Task: estimate the HSE06 hybrid DFT result for Na$_{12}$Ag$_{3}$GaCl$_{16}$ (space group Im$\bar{3}$m, cubic).
Answer: calculated bandgap energy 3.5 eV

Q: What does HSE06 hybrid DFT give for AcTaO$_{4}$ (space group Pnma, orthorhombic)?
A: The calculated bandgap energy is 5.0 eV.

Q: What does r2SCAN meta-GGA give for RbBa3Ir6O19 (space group P-3m1)?
A: The atomic volume is 14 A^3/atom.

Q: What does r2SCAN meta-GGA give for Ca3(BO3)P (space group P63/mmc)?
A: The atomic volume is 16 A^3/atom.

Task: estimate the r2SCAN+rVV10 result for a (111)-oriented surface of CsSn$_{2}$Br$_{5}$ (space group I4/mcm, tetragonal).
Answer: surface formation energy 0.2 J/m2

Q: What does r2SCAN meta-GGA give for W$_{14}$Os$_{3}$Ir$_{15}$ (space group Pm, monoclinic)?
A: The net magnetic moment μ is 0.0 μ_B/atom.

Q: What does r2SCAN meta-GGA give for Hf4Cd4InB6 (space group P3m1)?
A: The atomic volume is 15 A^3/atom.

Q: What does r2SCAN meta-GGA give for a (01$\bar{1}$1)-oriented surface of Hf$_{4}$N (space group P$\bar{3}$m1, trigonal)?
A: The workfunction is 3.7 eV.